DFT results

α-cristobalite SiO₂(101) surface with 4.9 single silanol groups per nm², band of the rock of CH3 bonded to N (mixed with the antisymmetric deformation of CH3 bonded to N; the higher in wavenumber of 2 such; 3 modes per cell) at the reacting site after the step Al-O-H* + Hf(NMe2)4 → Al-O-Hf(NMe2)3* + HNMe2 (earlier: AlMe3 monomer binds at O-H and loses Me as CH4, then H2O replaces the grafted group's Me with OH, releasing CH4 (twice)), A_cell = 1.6 nm² by r2SCAN+rVV10 (remark: the product may have lower forms) => proportion of the band due to the named motion 68 %
bare Cu(111) surface, band of the bend of CH bonded to two C (mixed with the bend of CH bonded to two C and Cu; bend of NH bonded to C and two Cu; the 2nd highest in wavenumber of 8 such; one mode per cell) at the reacting site after the step aniline → NHPh* + H* (aniline dissociates at a bond to H), A_cell = 0.9 nm² by r2SCAN+rVV10 (remark: the product may have lower forms) => proportion of the band due to the named motion 43 %